{"formula": "reaction H2O2* → 2 OH* on Ir(111) precovered with 2.5 Me-amd per nm²", "case": "1.61 nm² cell, Me-amd: N,N'-dimethylacetamidinate", "xc": "rev-vdW-DF2", "dTS(O–O) of the breaking bond [Å]": 1.60, "imaginary frequency of the transition state (magnitude, rigid slab) [1/cm]": 368, "net charge on the adsorbate at the saddle point (Bader partitioning) [e]": -0.20, "zero-point energy correction to the forward activation energy [eV]": -0.04}